crystal; system; functional; remark; reaction energy per added molecule (on going from 3.43 to 3.92 per nm², negative if favourable) [eV]; reaction energy per added molecule (on going from 3.92 to 4.58 per nm², negative if favourable) [eV]
adsorbate-free Au(111) surface; ordered monolayer of the sulfonic acid C8H18O3S (R-SO3H → RSO3* + ½ H2, R = octyl); optB88-vdW on rev-vdW-DF2 geometries; "not checked against measurements; without the herringbone reconstruction; a small difference, which magnifies errors"; -1.3; -1.6